First-principles data

Ni6PtMn (space group P4/mmm, no. 123), 1 + 1 superlattice by LDA → formation energy per atom -0.03 eV per atom
BaKSb (space group P6_3/mmc, no. 194) by PBEsol → formation energy per atom -0.83 eV per atom
In4AlBP2Bi4 (space group C222, no. 21), 1 + 1 superlattice by LDA → formation energy per atom 0.19 eV per atom
ordered Ba0.5Ca0.5Mg0.75Cd0.25 (space group Cmm2, no. 35), 2 + 2 superlattice by r2SCAN → formation energy per atom -0.11 eV per atom
ordered Hf0.5Zr0.5AgSn2 (space group P4mm, no. 99) by optB88-vdW (remark: doubtful: it includes the strain energy of another functional's geometry) → formation energy per atom -0.23 eV per atom
TaNbN2 (space group Pmma), 1 + 1 superlattice by HSE06 → formation energy per atom -1.24 eV per atom
dizirconium carbide (space group P-3m1, no. 164) by PET-OMat-S (machine-learned potential) → formation energy per atom -0.65 eV per atom
SrRhNiBiSb (space group P4/nmm), 1 + 1 superlattice by SevenNet-l3i5 (machine-learned potential) → formation energy per atom -0.54 eV per atom